r2SCAN+rVV10 gives a free-standing ZrO2 slab (parent phase: polar orthorhombic Pca21, orientation: (001), cation layers: 7) (polar axis c, bare, faces named by its polarization as cut) (remark: not checked against measurements; the film left that phase as it relaxed, and what it became depends on the search) a half the slab's total excess 2D stress along the 5.06 Å lattice vector (tensile positive) of 0.54 N/m, a half the slab's total excess 2D stress perpendicular to the 5.06 Å lattice vector (tensile positive) of 4.61 N/m and a per-face excess shear stress magnitude along the 5.06 Å cell vector of 0.03 N/m.